formula & case & method & remark & segregation energy from the same defect in bulk CuAl2 (negative if bound) [eV] \\
\hline
diffusion of the pair of substitutional Ru and a vacancy on Al sites along the (112)[1-10] symmetric tilt grain boundary in θ-CuAl2 & - & RPBE & not checked against measurements; the defect's lowest form includes an antisite, and might come apart & -2.51 \\
diffusion of the interstitial O along the coincidence interface of Al-terminated θ-CuAl2(001) with TiN(001) & domain-matched at 1:4 surface unit cells, 0° twist, TiN carrying strains of 0.3% and 0.3% & RPBE & the same calculation in r2SCAN missed its lab check; an idealized interface & -0.26 \\